r2SCAN gives a (102)-oriented Rh2TaMg surface (space group P4/mmm) a surface energy of 1.7 J/m². r2SCAN gives a (100)-oriented Ga3Mg3N5 surface (space group P-1) (remark: perhaps lowered by a distortion) a surface energy of 1.2 J/m². r2SCAN predicts that a (11-20)-oriented Cu2Ni3Tb surface (space group P6/mmm) (spin-paired calculation) has a surface energy of 1.9 J/m². r2SCAN predicts that a (041)-oriented CoZr3 surface (space group Cmcm) has a surface energy of 1.7 J/m². r2SCAN gives a (102)-oriented V8BiY7O32 surface (space group I-4) a surface energy of 1.0 J/m². r2SCAN+rVV10 gives a (131)-oriented GaHfGe surface (space group Cmcm) a surface energy of 1.6 J/m². r2SCAN predicts that a (20-23)-oriented Fe3Mo2Si surface (space group P63/mmc) has a surface energy of 3.0 J/m². r2SCAN+rVV10 predicts that the (101) surface plane of cherepanovite (rhodium monoarsenide) has a surface energy of 1.2 J/m². r2SCAN predicts that the (211) surface of Cu3Ge (space group Pm-3m) has a surface energy of 1.2 J/m². LDA gives the (21-30) surface of ZrTi2 (space group P6/mmm) a surface energy of 2.2 J/m². r2SCAN predicts that a (010)-oriented Mg2AgF5 surface (space group Cmcm) has a surface energy of 0.6 J/m². r2SCAN+rVV10 gives a (121)-oriented Au4Rh surface (space group I4/m) a surface energy of 1.4 J/m². r2SCAN+rVV10 predicts that a (0001)-oriented CdBi4Te7 surface (space group P-3m1) has a surface energy of 0.2 J/m². r2SCAN gives a (103)-oriented CuYAs2 surface (space group P4/nmm) a surface energy of 1.0 J/m². r2SCAN+rVV10 predicts that a (021)-oriented VSn11Pb4Te16 surface (space group Cm) has a surface energy of 0.3 J/m². r2SCAN predicts that a (10-14)-oriented ZrLa4N4 surface (space group R-3m) (remark: perhaps lowered by a distortion) has a surface energy of 0.7 J/m². r2SCAN+rVV10 predicts that a (100)-oriented Pt2BaP3 surface (space group P21/c) has a surface energy of 1.2 J/m². r2SCAN+rVV10 predicts that a (311)-oriented Ti2PbO6 surface (space group Pbcn) has a surface energy of 1.2 J/m². r2SCAN gives a (021)-oriented Al15Cu16SbSe16S16 surface (space group C2) a surface energy of 0.5 J/m². r2SCAN gives a (0001)-oriented SnCaSe2 surface (space group R-3m) a surface energy of 0.2 J/m². r2SCAN predicts that the (10-14) surface of LuZnGaO4 (space group R3m) (remark: may be polar) has a surface energy of 1.4 J/m². r2SCAN+U predicts that a (10-11)-oriented Fe4Mn2BaO11 surface (space group P63/mmc) (remark: may be polar) has a surface energy of 1.3 J/m². r2SCAN+U predicts that the (10-17) surface of MnZrO3 (space group R-3) has a surface energy of 0.9 J/m². r2SCAN+rVV10 gives the (2-1-12) surface of BaGeTeO6 (space group P312) a surface energy of 1.0 J/m².